DFT results

The etch step (*N)2(*NH)Si(OH) + H2O(g) → (*N)(*NH)Si(OH)2 + *NH (H2O breaking the Si-N back bond (to *N), with a neighbouring group of the surface as the proton's relay) on amorphous Si3N4 slab bearing 4.3 NH2 and 4.3 NH per square nanometer of surface (at the Si that starts bonded to O at 1.64, N at 1.71, N at 1.79 and N at 1.86 Å, whose 1.86 Å bond breaks, 1.16 nm² cell) was studied in r2SCAN+rVV10 (remark: not checked against measurements; one patch of a glass that a learned potential made; one site of one small amorphous model; the surface is metastable, as it has a lower form), where its adsorption energy before reaction (negative if bound) equals -0.71 eV.